Computed values

At the r2SCAN meta-GGA level, an O atom (bonded to 3 Ga; 2.85 Å from the defect) at an O vacancy holding two H (charge 0; as two H on metals; the missing O was bonded to 3 Ga; nearest metals Ga at 1.6 Å, Ga at 2.0 Å, Ga at 2.1 Å, Ga at 3.5 Å and Ga at 3.5 Å) in gallium zinc oxide (amorphous, 5 Ga per 1 Zn) (remark: such values missed their lab check; a learned potential made the glass) shows a nuclear quadrupole coupling constant C_Q of ¹⁷O of 5.30 MHz and an EFG asymmetry parameter η of 0.57.

According to r2SCAN meta-GGA, an O atom (bonded to 1 In and 2 Ga; 2.93 Å from the defect) at an O vacancy holding one H (charge +1; as H on metal; the missing O was bonded to 2 In and 1 Ga; nearest metals Ga at 1.8 Å, In at 2.3 Å, In at 2.4 Å, Ga at 3.3 Å and In at 3.4 Å) in low-density amorphous structure of InGaZnO₄ at 5.24 grams per cubic centimetre (remark: such values missed their lab check; a learned potential made the glass) has a nuclear quadrupole coupling constant C_Q of ¹⁷O of 4.55 MHz and an EFG asymmetry parameter η of 0.88.

According to HSE06 on r2SCAN geometries, an O atom (bonded to 4 In at 2.11 to 2.44 Å) in amorphous In2O3 (defect-free, quenched sample 4) (remark: such values missed their lab check; a learned potential made the glass) has a nuclear quadrupole coupling constant C_Q of ¹⁷O of -3.00 MHz.

At the LAK on r2SCAN geometries level, an O atom (bonded to 2 In and 1 Ga; 2.77 Å from the defect) at interstitial H (charge +1; as a hydroxyl; nearest metals Ga at 2.3 Å, In at 2.5 Å, In at 2.5 Å, Ga at 2.7 Å and Ga at 2.9 Å) in indium gallium oxide (amorphous, 1 In per 2 Ga) (remark: such values missed their lab check; a learned potential made the glass) shows a nuclear quadrupole coupling constant C_Q of ¹⁷O of 5.61 MHz.

According to r2SCAN meta-GGA, an O atom (bonded to 1 In, 1 Ga and 2 Zn at 1.84 to 2.19 Å) (the lower in coupling of 2 such) in amorphous mixed oxide of indium, gallium and zinc in the atomic proportions 2:1:3 (melt-quench model no. 2, without defects) (remark: such values missed their lab check; a learned potential made the glass) has a nuclear quadrupole coupling constant C_Q of ¹⁷O of -1.46 MHz and an EFG asymmetry parameter η of 0.77.

According to r2SCAN with semicore states, an O atom (bonded to 2 In and 1 Ga at 1.82 to 2.21 Å) in indium gallium oxide (amorphous, 1 In per 1 Ga) (melt-quench model no. 2, without defects) (remark: such values missed their lab check; a learned potential made the glass) has a nuclear quadrupole coupling constant C_Q of ¹⁷O of 4.08 MHz.

According to HSE06 on r2SCAN geometries, an O atom (bonded to 3 In and 1 Ga; 3.05 Å from the defect) at an O vacancy holding one H (charge +1; as H on metal; the missing O was bonded to 3 In; nearest metals In at 2.0 Å, In at 2.2 Å, In at 2.2 Å, Ga at 3.0 Å and Zn at 3.1 Å) in amorphous In-Ga-Zn oxide (In:Ga:Zn = 4:2:3) (remark: such values missed their lab check; a learned potential made the glass) has a nuclear quadrupole coupling constant C_Q of ¹⁷O of 2.84 MHz.

According to HSE06 on r2SCAN geometries, an O atom (bonded to 1 In, 1 Ga and 1 Zn at 1.77 to 2.18 Å) in amorphous mixed oxide of indium, gallium and zinc in the atomic proportions 5:1:3 (melt-quench model no. 1, without defects) (remark: such values missed their lab check; a learned potential made the glass) has a nuclear quadrupole coupling constant C_Q of ¹⁷O of 4.36 MHz.

According to r2SCAN with semicore states, an O atom (bonded to 1 In, 1 Ga and 2 Zn at 1.98 to 2.21 Å) in amorphous In-Ga-Zn oxide (In:Ga:Zn = 1:1:2) (defect-free, quenched sample 2) (remark: such values missed their lab check; a learned potential made the glass) has a nuclear quadrupole coupling constant C_Q of ¹⁷O of 1.70 MHz.

At the r2SCAN meta-GGA level, an O atom (bonded to 3 In at 2.10 to 2.15 Å) (the lower in coupling of 2 such) in amorphous mixed oxide of indium, gallium and zinc in the atomic proportions 10:1:1 (melt-quench model no. 2, without defects) (remark: such values missed their lab check; a learned potential made the glass) shows a nuclear quadrupole coupling constant C_Q of ¹⁷O of 2.10 MHz and an EFG asymmetry parameter η of 0.14.

According to r2SCAN meta-GGA, an O atom (bonded to 1 In, 1 Ga and 1 Zn; 2.50 Å from the defect) at an O vacancy holding one H (charge -1; as H on metal; the missing O was bonded to 1 In, 1 Ga and 1 Zn; nearest metals Ga at 1.6 Å, In at 2.2 Å, Zn at 2.9 Å, In at 3.3 Å and In at 3.5 Å) in amorphous mixed oxide of indium, gallium and zinc in the atomic proportions 5:1:6 (remark: such values missed their lab check; a learned potential made the glass; it may ionize in a larger cell; metals trap two of the electrons, and in HSE06 such forms are almost never as stable as charge +1) has a nuclear quadrupole coupling constant C_Q of ¹⁷O of 4.96 MHz and an EFG asymmetry parameter η of 0.07.

According to LAK on r2SCAN geometries, an O atom (neighbours Zn at 1.86 Å (which has 3 O), Ga at 1.89 Å (4 O), Zn at 1.95 Å (3 O), Zn at 2.17 Å (3 O); 2.7 Å from the defect) at an O vacancy (charge 0; the missing O was bonded to 1 Ga and 2 Zn; nearest metals Zn at 1.6 Å, Ga at 1.6 Å, Zn at 2.2 Å, Zn at 2.6 Å and Ga at 3.3 Å) in amorphous In-Ga-Zn oxide (In:Ga:Zn = 1:3:6) (remark: such values missed their lab check; a learned potential made the glass) has a nuclear quadrupole coupling constant C_Q of ¹⁷O of 2.50 MHz and an EFG asymmetry parameter η of 0.88.

According to r2SCAN meta-GGA, an O atom (bonded to 3 Ga; 2.71 Å from the defect) at interstitial H (charge +1; as a hydroxyl; nearest metals Ga at 2.5 Å, Ga at 2.6 Å, Ga at 2.6 Å, Ga at 3.2 Å and Ga at 3.3 Å) in amorphous Ga2O3 (remark: such values missed their lab check; a learned potential made the glass) has a nuclear quadrupole coupling constant C_Q of ¹⁷O of 6.04 MHz and an EFG asymmetry parameter η of 0.34.

According to HSE06 on r2SCAN geometries, an O atom (bonded to 3 In and 1 Zn; 3.62 Å from the defect) at interstitial H (charge +1; as a hydroxyl; nearest metals Ga at 2.5 Å, In at 2.7 Å, Ga at 2.8 Å, Zn at 2.8 Å and In at 2.9 Å) in amorphous In-Ga-Zn oxide (In:Ga:Zn = 2:2:1) (remark: such values missed their lab check; a learned potential made the glass) has a nuclear quadrupole coupling constant C_Q of ¹⁷O of -2.57 MHz.

At the HSE06 on r2SCAN geometries level, an O atom (bonded to 3 In and 1 Ga; 3.86 Å from the defect) at interstitial H (charge -1; as a hydroxyl; nearest metals Zn at 2.3 Å, Zn at 2.4 Å, Ga at 2.5 Å, In at 2.7 Å and In at 3.0 Å) in amorphous mixed oxide of indium, gallium and zinc in the atomic proportions 1:2:1 (remark: such values missed their lab check; a learned potential made the glass; metals trap two of the electrons, and in HSE06 such forms are almost never as stable as charge +1) shows a nuclear quadrupole coupling constant C_Q of ¹⁷O of 2.19 MHz.

At the HSE06 on r2SCAN geometries level, an O atom (bonded to 4 In at 2.08 to 2.52 Å) in amorphous mixed oxide of indium, gallium and zinc in the atomic proportions 4:1:1 (melt-quench model no. 2, without defects) (remark: such values missed their lab check; a learned potential made the glass) shows a nuclear quadrupole coupling constant C_Q of ¹⁷O of 3.26 MHz.